Relaxed structures from a DFT study of CHOH adsorbed on Mo(321) precovered with 1.8 acac per nm²

They can include metastable forms and reference structures, such as a clean host or a free molecule. Learned potentials proposed many of the starting structures, and made any amorphous part.

A slab (C16H23Mo99O7), relaxed in rev-vdW-DF2 with the first 45 atoms held:
145
Lattice="13.6343 0 0 -5.9991 12.2436 0 0 0 27.5" pbc="T T F"
Mo 0 0 6
Mo 2.363 1.36 6
Mo 4.727 2.721 6
Mo 7.09 4.081 6
Mo 9.453 5.442 6
Mo -1.818 6.802 6
Mo 0.545 8.162 6
Mo 2.909 9.523 6
Mo 5.272 10.883 6
Mo 9.271 0.291 6.841
Mo 11.635 1.652 6.841
Mo 0.364 3.012 6.841
Mo 2.727 4.373 6.841
Mo 5.09 5.733 6.841
Mo 7.453 7.093 6.841
Mo -3.818 8.454 6.841
Mo -1.454 9.814 6.841
Mo 0.909 11.175 6.841
Mo 4.908 0.583 7.683
Mo 7.272 1.943 7.683
Mo 9.635 3.304 7.683
Mo -1.636 4.664 7.683
Mo 0.727 6.025 7.683
Mo 3.09 7.385 7.683
Mo 5.454 8.745 7.683
Mo 7.817 10.106 7.683
Mo -3.454 11.466 7.683
Mo 0.545 0.875 8.525
Mo 2.909 2.235 8.525
Mo 5.272 3.595 8.525
Mo 7.635 4.956 8.525
Mo 9.998 6.316 8.525
Mo -1.272 7.677 8.525
Mo 1.091 9.037 8.525
Mo 3.454 10.397 8.525
Mo 5.817 11.758 8.525
Mo 9.817 1.166 9.366
Mo 12.18 2.526 9.366
Mo 0.909 3.887 9.366
Mo 3.272 5.247 9.366
Mo 5.636 6.608 9.366
Mo 7.999 7.968 9.366
Mo -3.272 9.328 9.366
Mo -0.909 10.689 9.366
Mo 1.454 12.049 9.366
Mo 3.095 0.118 10.216
Mo 5.454 1.479 10.206
Mo 7.81 2.824 10.225
Mo 10.182 4.193 10.216
Mo -1.105 5.552 10.22
Mo 1.262 6.918 10.209
Mo 3.627 8.275 10.22
Mo 5.992 9.629 10.217
Mo -5.267 10.993 10.21
Mo 12.373 0.4 11.029
Mo -3.066 7.218 11.042
Mo -0.717 8.57 11.028
Mo 4.028 11.297 11.046
Mo 1.115 1.777 11.072
Mo 3.49 3.137 11.065
Mo 5.832 4.511 11.081
Mo 8.207 5.865 11.072
Mo 1.651 9.939 11.07
Mo 1.446 4.783 11.84
Mo 8.019 0.683 11.856
Mo 10.383 2.053 11.916
Mo -0.904 3.426 11.917
Mo 3.795 6.148 11.883
Mo 6.169 7.512 11.912
Mo 8.549 8.846 11.856
Mo -2.725 10.222 11.915
Mo -0.36 11.602 11.922
Mo 8.419 3.685 12.742
Mo 3.653 0.998 12.779
Mo 10.751 5.109 12.782
Mo -0.506 6.405 12.755
Mo 1.813 7.769 12.773
Mo 4.186 9.155 12.761
Mo 6.591 10.477 12.756
Mo -4.744 11.852 12.778
Mo 6.058 2.311 12.859
Mo 12.913 1.219 13.548
Mo 1.613 2.647 13.457
Mo 3.928 4.058 13.497
Mo 6.328 5.338 13.489
Mo 8.661 6.73 13.465
Mo -0.189 9.393 13.54
Mo 2.171 10.798 13.455
Mo -2.562 8.142 13.566
Mo 4.538 12.211 13.586
Mo 6.26 0.078 14.297
Mo 10.851 3.05 14.267
Mo -0.295 4.213 14.272
Mo 1.973 5.659 14.325
Mo 6.777 8.367 14.275
Mo -2.282 11.199 14.271
Mo 8.593 1.477 14.351
Mo 4.309 7.044 14.36
Mo -4.552 9.678 14.357
C 5.725 3.422 14.675
H 6.514 3.959 15.275
H 4.241 2.34 15.419
C 11.825 0.651 15.615
O 4.591 3.252 15.582
C -1.306 8.783 15.597
C -0.297 9.852 15.744
C -0.805 1.725 15.752
O -1.266 3.061 15.792
C -2.781 8.887 15.819
O -0.752 11.189 15.795
C 10.351 0.759 15.85
O 9.817 2.077 15.909
O 5.447 7.945 15.902
O -3.321 10.2 15.934
O 3.061 6.524 15.959
H -0.919 7.82 15.951
H 6.217 11.935 15.972
H 0.771 0.464 16.535
H 1.168 2.2 16.503
H 1.259 8.569 16.496
H 1.676 10.293 16.51
C 0.36 1.472 16.684
H -2.975 6.923 16.701
C 0.86 9.576 16.676
H 4.081 11.077 16.797
H 9.212 7.938 16.863
C -3.322 7.951 16.883
C 3.833 12.133 16.98
H 2.74 12.22 17.062
C 5.234 8.082 17.196
C 3.123 6.728 17.262
H 6.458 9.823 17.388
H 0.03 1.577 17.735
H 1.048 6.406 17.683
H 0.531 9.655 17.731
C 4.138 7.495 17.837
H 10.279 0.205 17.941
H 2.078 4.985 17.909
H -2.989 8.277 17.886
C 6.257 8.883 17.931
H 7.214 8.336 17.972
C 2.037 6.079 18.051
H 4.078 7.641 18.915
H 5.937 9.111 18.955
H 2.115 6.307 19.121

A slab (C16H23Mo99O7), relaxed in rev-vdW-DF2 with the first 45 atoms held:
145
Lattice="13.6343 0 0 -5.9991 12.2436 0 0 0 27.5" pbc="T T F"
Mo 0 0 6
Mo 2.363 1.36 6
Mo 4.727 2.721 6
Mo 7.09 4.081 6
Mo 9.453 5.442 6
Mo -1.818 6.802 6
Mo 0.545 8.162 6
Mo 2.909 9.523 6
Mo 5.272 10.883 6
Mo 9.271 0.291 6.841
Mo 11.635 1.652 6.841
Mo 0.364 3.012 6.841
Mo 2.727 4.373 6.841
Mo 5.09 5.733 6.841
Mo 7.453 7.093 6.841
Mo -3.818 8.454 6.841
Mo -1.454 9.814 6.841
Mo 0.909 11.175 6.841
Mo 4.908 0.583 7.683
Mo 7.272 1.943 7.683
Mo 9.635 3.304 7.683
Mo -1.636 4.664 7.683
Mo 0.727 6.025 7.683
Mo 3.09 7.385 7.683
Mo 5.454 8.745 7.683
Mo 7.817 10.106 7.683
Mo -3.454 11.466 7.683
Mo 0.545 0.875 8.525
Mo 2.909 2.235 8.525
Mo 5.272 3.595 8.525
Mo 7.635 4.956 8.525
Mo 9.998 6.316 8.525
Mo -1.272 7.677 8.525
Mo 1.091 9.037 8.525
Mo 3.454 10.397 8.525
Mo 5.817 11.758 8.525
Mo 9.817 1.166 9.366
Mo 12.18 2.526 9.366
Mo 0.909 3.887 9.366
Mo 3.272 5.247 9.366
Mo 5.636 6.608 9.366
Mo 7.999 7.968 9.366
Mo -3.272 9.328 9.366
Mo -0.909 10.689 9.366
Mo 1.454 12.049 9.366
Mo 3.089 0.105 10.223
Mo 5.441 1.484 10.223
Mo 7.811 2.841 10.215
Mo 10.177 4.198 10.22
Mo -1.089 5.547 10.22
Mo 1.266 6.919 10.208
Mo 3.628 8.283 10.22
Mo 6 9.636 10.221
Mo -5.264 10.991 10.223
Mo 1.124 1.769 11.043
Mo 3.462 3.119 11.028
Mo -3.068 7.215 11.047
Mo -0.706 8.563 11.03
Mo 12.392 0.425 11.069
Mo 5.824 4.505 11.078
Mo 8.206 5.867 11.079
Mo 1.654 9.945 11.065
Mo 4.023 11.312 11.068
Mo 7.985 0.709 11.855
Mo 10.347 2.058 11.906
Mo -0.904 3.4 11.856
Mo 1.459 4.771 11.909
Mo 3.798 6.127 11.875
Mo 6.152 7.504 11.867
Mo 8.539 8.848 11.897
Mo -2.723 10.206 11.916
Mo -0.362 11.585 11.919
Mo 8.369 3.689 12.745
Mo -0.538 6.393 12.743
Mo 3.659 0.976 12.757
Mo 6.005 2.336 12.782
Mo 10.767 5.058 12.782
Mo 1.856 7.789 12.794
Mo 4.216 9.125 12.772
Mo 6.564 10.477 12.757
Mo -4.715 11.862 12.787
Mo 12.843 1.281 13.454
Mo 3.983 3.971 13.542
Mo 6.348 5.386 13.458
Mo 8.649 6.728 13.465
Mo -0.173 9.378 13.536
Mo 2.2 10.822 13.452
Mo 4.527 12.128 13.469
Mo 1.617 2.681 13.571
Mo -2.561 8.128 13.572
Mo 6.227 0.085 14.277
Mo 8.52 1.538 14.302
Mo 10.95 2.952 14.304
Mo -0.353 4.266 14.332
Mo 1.955 5.76 14.287
Mo -2.245 11.151 14.289
Mo 4.387 6.903 14.35
Mo 6.692 8.376 14.387
Mo -4.55 9.774 14.364
C 2.88 3.334 15.608
C -1.202 8.739 15.626
H 8.25 3.723 15.692
C 1.407 3.453 15.821
C 3.883 4.404 15.757
C -2.671 8.813 15.82
C -0.231 9.835 15.752
O -0.706 11.163 15.802
C 9.724 2.385 15.91
O 0.87 4.769 15.916
O 3.392 5.726 15.853
O 7.641 9.474 15.905
O -3.194 10.127 15.931
H 3.263 2.368 15.956
H -0.783 7.78 15.95
O 5.404 7.929 15.973
O 8.374 2.865 16.171
H 5.49 3.149 16.487
H 5.845 4.892 16.534
H 1.359 8.588 16.486
H 1.762 10.325 16.455
H 1.221 1.52 16.743
C 5.053 4.139 16.68
H -2.833 6.846 16.688
C 0.958 9.597 16.654
H 9.988 1.733 16.758
H 9.318 7.809 16.837
H -0.247 2.524 16.876
C 0.854 2.543 16.898
C -3.219 7.86 16.866
H -5.629 11.845 16.997
C 7.264 9.875 17.101
C 5.276 8.37 17.205
H 3.2 7.918 17.416
H 4.724 4.182 17.737
C 6.153 9.318 17.735
H 0.653 9.693 17.714
C 8.049 10.99 17.695
H -4.522 10.722 17.788
H 1.181 2.893 17.895
H -2.906 8.184 17.877
C 4.132 7.827 17.992
H 4.269 6.75 18.177
H 5.935 9.676 18.74
H 7.645 11.294 18.667
H 4.028 8.35 18.95

A slab (C16H23Mo99O7), relaxed in rev-vdW-DF2 with the first 45 atoms held:
145
Lattice="13.6343 0 0 -5.9991 12.2436 0 0 0 27.5" pbc="T T F"
Mo 0 0 6
Mo 2.363 1.36 6
Mo 4.727 2.721 6
Mo 7.09 4.081 6
Mo 9.453 5.442 6
Mo -1.818 6.802 6
Mo 0.545 8.162 6
Mo 2.909 9.523 6
Mo 5.272 10.883 6
Mo 9.271 0.291 6.841
Mo 11.635 1.652 6.841
Mo 0.364 3.012 6.841
Mo 2.727 4.373 6.841
Mo 5.09 5.733 6.841
Mo 7.453 7.093 6.841
Mo -3.818 8.454 6.841
Mo -1.454 9.814 6.841
Mo 0.909 11.175 6.841
Mo 4.908 0.583 7.683
Mo 7.272 1.943 7.683
Mo 9.635 3.304 7.683
Mo -1.636 4.664 7.683
Mo 0.727 6.025 7.683
Mo 3.09 7.385 7.683
Mo 5.454 8.745 7.683
Mo 7.817 10.106 7.683
Mo -3.454 11.466 7.683
Mo 0.545 0.875 8.525
Mo 2.909 2.235 8.525
Mo 5.272 3.595 8.525
Mo 7.635 4.956 8.525
Mo 9.998 6.316 8.525
Mo -1.272 7.677 8.525
Mo 1.091 9.037 8.525
Mo 3.454 10.397 8.525
Mo 5.817 11.758 8.525
Mo 9.817 1.166 9.366
Mo 12.18 2.526 9.366
Mo 0.909 3.887 9.366
Mo 3.272 5.247 9.366
Mo 5.636 6.608 9.366
Mo 7.999 7.968 9.366
Mo -3.272 9.328 9.366
Mo -0.909 10.689 9.366
Mo 1.454 12.049 9.366
Mo 3.089 0.105 10.223
Mo 5.441 1.484 10.223
Mo 7.811 2.841 10.215
Mo 10.177 4.198 10.22
Mo -1.089 5.547 10.22
Mo 1.266 6.919 10.209
Mo 3.628 8.283 10.22
Mo 6 9.636 10.221
Mo -5.264 10.991 10.222
Mo 1.124 1.769 11.043
Mo 3.462 3.119 11.028
Mo -3.068 7.215 11.047
Mo -0.706 8.563 11.03
Mo 12.391 0.425 11.069
Mo 5.824 4.505 11.078
Mo 8.206 5.867 11.079
Mo 1.654 9.945 11.065
Mo 4.023 11.312 11.068
Mo 7.984 0.709 11.855
Mo 10.347 2.058 11.906
Mo -0.904 3.4 11.856
Mo 1.459 4.771 11.909
Mo 3.798 6.127 11.875
Mo 6.152 7.504 11.867
Mo 8.539 8.848 11.896
Mo -2.723 10.207 11.916
Mo -0.362 11.585 11.919
Mo 8.369 3.689 12.746
Mo -0.538 6.393 12.743
Mo 3.659 0.977 12.757
Mo 6.005 2.336 12.783
Mo 10.767 5.058 12.781
Mo 1.856 7.789 12.794
Mo 4.216 9.125 12.773
Mo 6.564 10.477 12.756
Mo -4.715 11.863 12.786
Mo 12.843 1.281 13.454
Mo 3.983 3.971 13.543
Mo 6.348 5.386 13.458
Mo 8.649 6.728 13.465
Mo -0.174 9.378 13.537
Mo 2.2 10.822 13.452
Mo 4.527 12.128 13.468
Mo 1.616 2.681 13.571
Mo -2.561 8.129 13.573
Mo 6.227 0.085 14.278
Mo 8.52 1.538 14.302
Mo 10.95 2.952 14.303
Mo -0.353 4.266 14.331
Mo 1.954 5.76 14.287
Mo -2.245 11.152 14.289
Mo 4.388 6.903 14.351
Mo 6.692 8.374 14.387
Mo -4.55 9.776 14.363
C 2.877 3.334 15.608
C -1.205 8.74 15.626
H 8.251 3.72 15.693
C 1.404 3.454 15.821
C 3.88 4.404 15.759
C -2.674 8.817 15.82
C -0.232 9.836 15.753
O -0.707 11.165 15.802
C 9.726 2.383 15.91
O 0.868 4.771 15.916
O 3.391 5.726 15.853
O 7.638 9.479 15.9
O -3.196 10.132 15.931
H 3.258 2.368 15.956
H -0.787 7.782 15.951
O 5.406 7.928 15.974
O 8.376 2.863 16.172
H 5.481 3.146 16.496
H 5.841 4.888 16.542
H 1.353 8.587 16.493
H 1.759 10.323 16.46
H 1.218 1.521 16.744
C 5.046 4.137 16.686
H -2.84 6.852 16.695
C 0.953 9.597 16.659
H 9.99 1.73 16.757
H 9.315 7.821 16.844
H -0.252 2.524 16.872
C 0.849 2.544 16.897
C -3.222 7.868 16.871
H -5.637 11.859 16.954
C 7.254 9.893 17.09
C 5.275 8.377 17.204
H 3.196 7.942 17.427
H 4.713 4.181 17.742
C 6.145 9.336 17.727
H 0.646 9.695 17.717
C 8.03 11.02 17.671
H -4.542 10.754 17.783
H 1.173 2.894 17.895
H -2.907 8.194 17.88
C 4.133 7.834 17.994
H 4.261 6.753 18.162
H 7.615 11.345 18.632
H 5.923 9.702 18.729
H 4.042 8.345 18.959

A slab (C16H23Mo99O7), relaxed in rev-vdW-DF2 with the first 45 atoms held:
145
Lattice="13.6343 0 0 -5.9991 12.2436 0 0 0 27.5" pbc="T T F"
Mo 0 0 6
Mo 2.363 1.36 6
Mo 4.727 2.721 6
Mo 7.09 4.081 6
Mo 9.453 5.442 6
Mo -1.818 6.802 6
Mo 0.545 8.162 6
Mo 2.909 9.523 6
Mo 5.272 10.883 6
Mo 9.271 0.291 6.841
Mo 11.635 1.652 6.841
Mo 0.364 3.012 6.841
Mo 2.727 4.373 6.841
Mo 5.09 5.733 6.841
Mo 7.453 7.093 6.841
Mo -3.818 8.454 6.841
Mo -1.454 9.814 6.841
Mo 0.909 11.175 6.841
Mo 4.908 0.583 7.683
Mo 7.272 1.943 7.683
Mo 9.635 3.304 7.683
Mo -1.636 4.664 7.683
Mo 0.727 6.025 7.683
Mo 3.09 7.385 7.683
Mo 5.454 8.745 7.683
Mo 7.817 10.106 7.683
Mo -3.454 11.466 7.683
Mo 0.545 0.875 8.525
Mo 2.909 2.235 8.525
Mo 5.272 3.595 8.525
Mo 7.635 4.956 8.525
Mo 9.998 6.316 8.525
Mo -1.272 7.677 8.525
Mo 1.091 9.037 8.525
Mo 3.454 10.397 8.525
Mo 5.817 11.758 8.525
Mo 9.817 1.166 9.366
Mo 12.18 2.526 9.366
Mo 0.909 3.887 9.366
Mo 3.272 5.247 9.366
Mo 5.636 6.608 9.366
Mo 7.999 7.968 9.366
Mo -3.272 9.328 9.366
Mo -0.909 10.689 9.366
Mo 1.454 12.049 9.366
Mo 3.084 0.117 10.212
Mo 5.458 1.457 10.216
Mo 7.821 2.839 10.214
Mo 10.18 4.205 10.228
Mo -1.091 5.558 10.197
Mo 1.265 6.907 10.226
Mo 3.631 8.271 10.216
Mo 5.987 9.641 10.218
Mo -5.274 10.99 10.219
Mo 3.481 3.13 11.037
Mo 5.837 4.474 11.028
Mo 4.014 11.285 11.027
Mo 12.376 0.429 11.075
Mo 1.115 1.773 11.06
Mo 8.193 5.868 11.078
Mo -3.062 7.231 11.079
Mo -0.711 8.582 11.078
Mo 1.666 9.934 11.053
Mo -0.357 11.568 11.848
Mo 8.009 0.688 11.915
Mo 10.372 2.069 11.919
Mo -0.896 3.462 11.895
Mo 1.475 4.759 11.855
Mo 3.832 6.127 11.907
Mo 6.167 7.487 11.881
Mo 8.516 8.866 11.877
Mo -2.735 10.25 11.916
Mo 6.009 2.308 12.74
Mo 1.878 7.786 12.744
Mo 3.682 0.994 12.781
Mo 8.369 3.719 12.79
Mo 10.743 5.067 12.778
Mo -0.504 6.418 12.849
Mo 4.232 9.143 12.771
Mo 6.563 10.485 12.786
Mo -4.735 11.844 12.761
Mo 12.896 1.263 13.474
Mo 1.586 2.61 13.457
Mo 6.344 5.321 13.541
Mo 8.682 6.731 13.461
Mo -2.657 8.125 13.51
Mo -0.222 9.439 13.495
Mo 4.558 12.114 13.542
Mo 3.976 4.037 13.566
Mo 2.179 10.844 13.574
Mo -0.298 4.231 14.235
Mo 6.172 0.134 14.342
Mo 8.474 1.676 14.264
Mo 10.931 2.829 14.27
Mo 2.018 5.58 14.32
Mo 4.321 7.104 14.287
Mo -2.122 11.146 14.279
Mo 6.764 8.268 14.371
Mo -4.593 9.756 14.377
C -0.811 7.551 14.653
H -0.023 8.096 15.254
H -2.222 6.41 15.444
C 5.254 4.661 15.618
O -1.936 7.35 15.568
C 3.458 11.542 15.619
C 10.443 0.385 15.759
O 9.965 1.71 15.813
C 3.78 4.761 15.819
C 6.246 5.736 15.766
C 1.977 11.62 15.814
O 7.413 0.685 15.91
O 3.242 6.08 15.9
O 5.76 7.06 15.856
O -3.426 10.684 15.897
H 5.644 3.693 15.952
O 7.809 9.297 15.993
H 3.858 10.588 15.982
H 12.39 0.917 16.535
H 7.85 4.475 16.485
H 8.227 6.214 16.509
H 6.078 11.413 16.467
C 11.619 0.144 16.679
H 3.545 2.813 16.709
C 7.427 5.472 16.674
H 1.827 9.673 16.741
C 3.224 3.849 16.895
H 2.124 3.867 16.893
H 0.343 10.646 16.854
C 1.442 10.693 16.89
C -3.657 10.898 17.177
H 3.488 0.445 17.311
C 7.837 9.594 17.276
H 5.744 9.297 17.615
H 11.292 0.17 17.737
H 7.112 5.527 17.734
C -4.774 10.371 17.828
H 3.583 4.165 17.892
H 1.749 11.05 17.89
H -1.667 11.244 17.884
C -2.648 11.748 17.872
C 6.708 9.068 18.098
H 6.757 7.97 18.162
H -4.861 10.593 18.891
H -2.944 11.974 18.903
H 6.722 9.492 19.109
